DFT results

## BaAuGa₃ (space group I4mm)
r2SCAN results
volume: 23 Å³/atom

## Zr₂N₂O (space group I4/mmm)
PET-MAD-S 1.6 (machine-learned potential) results
remark: without LO-TO splitting
highest optical phonon frequency at Γ: 729 cm-1

## MgZn₇O₈ (space group P3m1), +3% (0001) biaxial strain, out-of-plane dimension fixed
HSE06 results
computed energy gap: 2.7 eV

## MnFeCoSi (space group F4̄3m)
BEEF-vdW results
softest optical mode frequency at q = 0 (negative if unstable): 258.0 cm-1